First-principles data

perfect crystal of bcc Mo, uniaxial tensile strain perpendicular to (111) at 0 K, no Poisson contraction or shear, minimal cell precluding slip, positive in tension by r2SCAN meta-GGA -> σnn(ε = 0%) -0.1 GPa, σnn(ε = 3%) 10.9 GPa, σnn(ε = 6%) 19.4 GPa, σnn(ε = 9%) 25.8 GPa, σnn(ε = 12%) 30.9 GPa, σnn(ε = 15%) 34.9 GPa
the Σ5 (210)[001] symmetric tilt grain boundary in fcc Cu, pulled along its normal at 0 K with the lateral lattice held, 30-site bicrystal 3.6 Å across at its narrowest with boundaries 12 Å apart, 520 eV cutoff, strain counted from the clean bicrystal's length, tension positive by r2SCAN meta-GGA -> σnn(ε = 0%) 0.1 GPa, σnn(ε = 3%) 5.1 GPa, σnn(ε = 6%) 9.4 GPa, σnn(ε = 9%) 12.8 GPa, σnn(ε = 12%) 15.6 GPa, σnn(ε = 15%) 17.8 GPa